Simulation summary

[DFT (PBEsol)] BaAg₂BiAs (P4/nmm, No. 129), (100) face, 9.4 Å film: average nearest-neighbor distance = 2.773 angstrom, slab thickness between the outermost nuclei = 7.286 angstrom, smallest interatomic separation = 2.531 angstrom
[r²SCAN+rVV10] Ti₄MnIr (P4/mmm, No. 123): density of states N(E) averaged over approximately E_F ± 0.4 eV = 1.005 states/eV per atom, near-E_F spin polarization = -24.29 %, maximum spin magnetic moment on a single atom = 1.503 μB